First-principles data

r2SCAN+D3(BJ) predicts that Si3GeS6Se2 (P1) has a density of 2.729 g/cm^3, a mean NN distance of 2.166 Å, an a-axis length of 6.168 Å, a unit-cell parameter b of 6.236 Å, a c-axis length of 8.187 Å and an average distance between Si and its 4 nearest neighbours of 2.170 Å. LDA predicts that GaBNSb (P3m1) (+1.2% biaxial strain in the (0001) plane) has a density of electronic states g(E) within roughly 0.2 eV on either side of the Fermi level of 0.129 states/eV per atom, a strain energy Es of 3.700 meV atom⁻¹ and an average in-plane normal stress (+ tensile, − compressive) of 3.446 GPa.